Simulation summary

When cobalt incorporated on the lanthanum sublattice in hexagonal La₂O₃ (charge +2, spin 3, about Cs symmetry, nucleus: La with 7 O at 2.32 to 2.77 Å, 3.39 Å from the atom with the most spin) is calculated with r2SCAN on HSE06 geometries (remark: hardly checked against measurements for such a metal; a lower, rearranged state exists; the isotropic part lacks core polarization), the isotropic ¹³⁹La hyperfine coupling a is 6.58 MHz and the axial ¹³⁹La hyperfine coupling b (A∥ = a + 2b) is 1.76 MHz.